Computed values

Within DFT-r2SCAN, BaCoRuH$_{6}$ in Cc, monoclinic is found to have a mass density of 5.13 g/cm3 and a cohesion energy of 3.26 eV/atom.